At the r2SCAN+rVV10 level, the reaction O-H* + HfCpCl3 → O-HfCl3* + CpH (HfCpCl3 = trichloro(cyclopentadienyl)hafnium) at a full inhibitor layer of acetic acid (bound by AcOH + OH* → C2H3O2* + H2O; 3.4 per nm²), less one molecule per cell, on amorphous SiO2 with 4.1 OH/nm² (1.45 nm² supercell) (remark: not checked against measurements; one patch of a glass that a learned potential made; the slab has a lower form) shows a transition-state level, with the zero of energy at the separated reactants of 0.39 eV, a reaction barrier from the adsorbed state of 1.33 eV, an inhibitor-induced shift in transition-state energy (inhibited minus uninhibited surface, each at its best site) of 0.42 eV, an E(adsorbed products) − E(separated reactants) of -0.87 eV and a ΔE, separated reactants → separated products of -0.68 eV.